Relaxed structures from a DFT study of TiSi2 (Cmcm); C49 structure, axes a < c < b, in tension along [100]

They can include metastable forms, forms that only their symmetry keeps from distorting, and reference structures, such as a clean host or a free molecule. Many lattices were held, and may come from another functional.

The crystal (TiSi2), relaxed in r2SCAN with its tensile strain held at 1% and its other strains free:
{"group": "Cmcm", "cell": {"a": 3.561, "b": 13.494, "c": 3.556}, "sites": [["Si", "4c", 0, 0.25, 0.25], ["Si", "4c", 0, 0.4414, 0.75], ["Ti", "4c", 0, 0.103, 0.75]]}

The crystal (TiSi2), relaxed in r2SCAN with its tensile strain held at 2.5% and its other strains free:
{"group": "Cmcm", "cell": {"a": 3.614, "b": 13.448, "c": 3.541}, "sites": [["Si", "4c", 0, 0.2504, 0.25], ["Si", "4c", 0, 0.4409, 0.75], ["Ti", "4c", 0, 0.1027, 0.75]]}

The crystal (TiSi2), relaxed in r2SCAN with its tensile strain held at 5% and its other strains free:
{"group": "Cmcm", "cell": {"a": 3.702, "b": 13.392, "c": 3.518}, "sites": [["Si", "4c", 0, 0.2509, 0.25], ["Si", "4c", 0, 0.4401, 0.75], ["Ti", "4c", 0, 0.1024, 0.75]]}

The crystal (TiSi2), relaxed in r2SCAN with its tensile strain held at 7.5% and its other strains free:
{"group": "Cmcm", "cell": {"a": 3.79, "b": 13.329, "c": 3.494}, "sites": [["Si", "4c", 0, 0.2513, 0.25], ["Si", "4c", 0, 0.4393, 0.75], ["Ti", "4c", 0, 0.102, 0.75]]}

The crystal (TiSi2), relaxed in r2SCAN with its tensile strain held at 10% and its other strains free:
{"group": "Cmcm", "cell": {"a": 3.878, "b": 13.253, "c": 3.472}, "sites": [["Si", "4c", 0, 0.2516, 0.25], ["Si", "4c", 0, 0.4384, 0.75], ["Ti", "4c", 0, 0.1014, 0.75]]}

The crystal (TiSi2), relaxed in r2SCAN with its tensile strain held at 12.5% and its other strains free:
{"group": "Cmcm", "cell": {"a": 3.967, "b": 13.183, "c": 3.447}, "sites": [["Si", "4c", 0, 0.2519, 0.25], ["Si", "4c", 0, 0.4375, 0.75], ["Ti", "4c", 0, 0.1009, 0.75]]}

The crystal (TiSi2), relaxed in r2SCAN with its tensile strain held at 15% and its other strains free:
{"group": "Cmcm", "cell": {"a": 4.055, "b": 13.096, "c": 3.424}, "sites": [["Si", "4c", 0, 0.2522, 0.25], ["Si", "4c", 0, 0.4364, 0.75], ["Ti", "4c", 0, 0.1003, 0.75]]}

The crystal (TiSi2), relaxed in r2SCAN with its tensile strain held at 20% and its other strains free:
{"group": "Cmcm", "cell": {"a": 4.231, "b": 12.762, "c": 3.375}, "sites": [["Si", "4c", 0, 0.2537, 0.25], ["Si", "4c", 0, 0.4331, 0.75], ["Ti", "4c", 0, 0.0973, 0.75]]}

The crystal (TiSi2), relaxed in r2SCAN with its tensile strain held at 22.5% and its other strains free:
{"group": "Cmcm", "cell": {"a": 4.319, "b": 12.565, "c": 3.348}, "sites": [["Si", "4c", 0, 0.2555, 0.25], ["Si", "4c", 0, 0.431, 0.75], ["Ti", "4c", 0, 0.0952, 0.75]]}

The crystal (TiSi2), relaxed in r2SCAN with its tensile strain held at 17.5% and its other strains free:
{"group": "Cmcm", "cell": {"a": 4.143, "b": 12.931, "c": 3.399}, "sites": [["Si", "4c", 0, 0.253, 0.25], ["Si", "4c", 0, 0.4348, 0.75], ["Ti", "4c", 0, 0.0989, 0.75]]}

The crystal (TiSi2), relaxed in PBEsol with its tensile strain held at 1% and its other strains free:
{"group": "Cmcm", "cell": {"a": 3.551, "b": 13.322, "c": 3.549}, "sites": [["Si", "4c", 0, 0.2499, 0.25], ["Si", "4c", 0, 0.4396, 0.75], ["Ti", "4c", 0, 0.1022, 0.75]]}

The crystal (TiSi2), relaxed in PBEsol with its tensile strain held at 2.5% and its other strains free:
{"group": "Cmcm", "cell": {"a": 3.604, "b": 13.281, "c": 3.533}, "sites": [["Si", "4c", 0, 0.2503, 0.25], ["Si", "4c", 0, 0.4391, 0.75], ["Ti", "4c", 0, 0.1019, 0.75]]}

The crystal (TiSi2), relaxed in PBEsol with its tensile strain held at 5% and its other strains free:
{"group": "Cmcm", "cell": {"a": 3.692, "b": 13.217, "c": 3.506}, "sites": [["Si", "4c", 0, 0.251, 0.25], ["Si", "4c", 0, 0.4382, 0.75], ["Ti", "4c", 0, 0.1014, 0.75]]}

The crystal (TiSi2), relaxed in PBEsol with its tensile strain held at 7.5% and its other strains free:
{"group": "Cmcm", "cell": {"a": 3.78, "b": 13.157, "c": 3.478}, "sites": [["Si", "4c", 0, 0.2515, 0.25], ["Si", "4c", 0, 0.4373, 0.75], ["Ti", "4c", 0, 0.101, 0.75]]}

The crystal (TiSi2), relaxed in PBEsol with its tensile strain held at 10% and its other strains free:
{"group": "Cmcm", "cell": {"a": 3.868, "b": 13.087, "c": 3.452}, "sites": [["Si", "4c", 0, 0.252, 0.25], ["Si", "4c", 0, 0.4364, 0.75], ["Ti", "4c", 0, 0.1003, 0.75]]}

The crystal (TiSi2), relaxed in PBEsol with its tensile strain held at 12.5% and its other strains free:
{"group": "Cmcm", "cell": {"a": 3.955, "b": 13.021, "c": 3.424}, "sites": [["Si", "4c", 0, 0.2523, 0.25], ["Si", "4c", 0, 0.4353, 0.75], ["Ti", "4c", 0, 0.0997, 0.75]]}

The crystal (TiSi2), relaxed in PBEsol with its tensile strain held at 15% and its other strains free:
{"group": "Cmcm", "cell": {"a": 4.043, "b": 12.92, "c": 3.397}, "sites": [["Si", "4c", 0, 0.2527, 0.25], ["Si", "4c", 0, 0.434, 0.75], ["Ti", "4c", 0, 0.0989, 0.75]]}

The crystal (TiSi2), relaxed in PBEsol with its tensile strain held at 20% and its other strains free:
{"group": "Cmcm", "cell": {"a": 4.219, "b": 12.596, "c": 3.342}, "sites": [["Si", "4c", 0, 0.2546, 0.25], ["Si", "4c", 0, 0.4305, 0.75], ["Ti", "4c", 0, 0.0956, 0.75]]}

The crystal (TiSi2), relaxed in PBEsol with its tensile strain held at 17.5% and its other strains free:
{"group": "Cmcm", "cell": {"a": 4.131, "b": 12.762, "c": 3.369}, "sites": [["Si", "4c", 0, 0.2537, 0.25], ["Si", "4c", 0, 0.4323, 0.75], ["Ti", "4c", 0, 0.0974, 0.75]]}

The crystal (TiSi2), relaxed in PBEsol with its tensile strain held at 22.5% and its other strains free:
{"group": "Cmcm", "cell": {"a": 4.307, "b": 12.453, "c": 3.32}, "sites": [["Si", "4c", 0, 0.2564, 0.25], ["Si", "4c", 0, 0.4289, 0.75], ["Ti", "4c", 0, 0.094, 0.75]]}

The crystal (TiSi2), relaxed in RPBE with its tensile strain held at 1% and its other strains free:
{"group": "Cmcm", "cell": {"a": 3.602, "b": 13.626, "c": 3.587}, "sites": [["Si", "4c", 0, 0.25, 0.25], ["Si", "4c", 0, 0.4408, 0.75], ["Ti", "4c", 0, 0.1031, 0.75]]}

The crystal (TiSi2), relaxed in RPBE with its tensile strain held at 2.5% and its other strains free:
{"group": "Cmcm", "cell": {"a": 3.656, "b": 13.583, "c": 3.572}, "sites": [["Si", "4c", 0, 0.2504, 0.25], ["Si", "4c", 0, 0.4402, 0.75], ["Ti", "4c", 0, 0.1029, 0.75]]}

The crystal (TiSi2), relaxed in RPBE with its tensile strain held at 5% and its other strains free:
{"group": "Cmcm", "cell": {"a": 3.745, "b": 13.513, "c": 3.547}, "sites": [["Si", "4c", 0, 0.251, 0.25], ["Si", "4c", 0, 0.4393, 0.75], ["Ti", "4c", 0, 0.1024, 0.75]]}

The crystal (TiSi2), relaxed in RPBE with its tensile strain held at 7.5% and its other strains free:
{"group": "Cmcm", "cell": {"a": 3.834, "b": 13.444, "c": 3.522}, "sites": [["Si", "4c", 0, 0.2515, 0.75], ["Si", "4c", 0, 0.4385, 0.25], ["Ti", "4c", 0, 0.1019, 0.25]]}

The crystal (TiSi2), relaxed in RPBE with its tensile strain held at 10% and its other strains free:
{"group": "Cmcm", "cell": {"a": 3.923, "b": 13.37, "c": 3.498}, "sites": [["Si", "4c", 0, 0.2519, 0.75], ["Si", "4c", 0, 0.4376, 0.25], ["Ti", "4c", 0, 0.1013, 0.25]]}

The crystal (TiSi2), relaxed in RPBE with its tensile strain held at 12.5% and its other strains free:
{"group": "Cmcm", "cell": {"a": 4.012, "b": 13.299, "c": 3.472}, "sites": [["Si", "4c", 0, 0.2523, 0.75], ["Si", "4c", 0, 0.4366, 0.25], ["Ti", "4c", 0, 0.1008, 0.25]]}

The crystal (TiSi2), relaxed in RPBE with its tensile strain held at 15% and its other strains free:
{"group": "Cmcm", "cell": {"a": 4.102, "b": 13.186, "c": 3.447}, "sites": [["Si", "4c", 0, 0.2528, 0.25], ["Si", "4c", 0, 0.4353, 0.75], ["Ti", "4c", 0, 0.1, 0.75]]}

The crystal (TiSi2), relaxed in RPBE with its tensile strain held at 20% and its other strains free:
{"group": "Cmcm", "cell": {"a": 4.28, "b": 12.869, "c": 3.395}, "sites": [["Si", "4c", 0, 0.2544, 0.25], ["Si", "4c", 0, 0.432, 0.75], ["Ti", "4c", 0, 0.0971, 0.75]]}

The crystal (TiSi2), relaxed in RPBE with its tensile strain held at 22.5% and its other strains free:
{"group": "Cmcm", "cell": {"a": 4.369, "b": 12.687, "c": 3.371}, "sites": [["Si", "4c", 0, 0.2562, 0.75], ["Si", "4c", 0, 0.4301, 0.25], ["Ti", "4c", 0, 0.0953, 0.25]]}

The crystal (TiSi2), relaxed in RPBE with its tensile strain held at 17.5% and its other strains free:
{"group": "Cmcm", "cell": {"a": 4.191, "b": 13.04, "c": 3.421}, "sites": [["Si", "4c", 0, 0.2536, 0.25], ["Si", "4c", 0, 0.4337, 0.75], ["Ti", "4c", 0, 0.0987, 0.75]]}
